First-principles data

* MgZr (space group P4/nmm), (110) surface, 10.8 Å film: PBEsol density of states within about 0.2 eV of the Fermi level 1.084 states/eV per atom
* Sc₄Au₂AgGa (space group R3̄m): PBEsol density of states within about 0.2 eV of the Fermi level 0.798 states/eV per atom, shear modulus (Hill average) 37.43 GPa, Young's modulus (Hill average) 100.2 GPa, elastic constant C11 167.2 GPa, elastic constant C12 77.43 GPa, elastic constant C13 65.54 GPa
* Fe₂Pt₂Ni₅, thin (100)-oriented layer, about 12 Å thick (on the ordered crystal's own axes), with Mn for the outermost Ni: PBEsol density of states within about 0.2 eV of the Fermi level 1.073 states/eV per atom, spin polarisation near the Fermi level -45.36 %, largest spin moment on one atom 3.225 μB
* tungsten tetraboride (WB₄) (space group P6₃/mmc), (101̄0) surface, 5.1 Å film: HSE06 density of states within about 0.2 eV of the Fermi level 0.233 states/eV per atom
* hexagonal tantalum diboride: r2SCAN density of states within about 0.2 eV of the Fermi level 0.324 states/eV per atom, mean Fermi velocity 9.073 10⁵ m/s
* CaZn (space group R3̄m), (112̄0) surface, 10.9 Å film: LDA density of states within about 0.2 eV of the Fermi level 0.965 states/eV per atom
* PtCuGa₄ (space group P4/mmm), (101) surface, 13.5 Å film: r2SCAN density of states within about 0.2 eV of the Fermi level 0.363 states/eV per atom
* PdAgSn₄ (space group P4/mmm), (101) surface, 3.8 Å film: HSE06 (remark: doubtful) density of states within about 0.2 eV of the Fermi level 0.395 states/eV per atom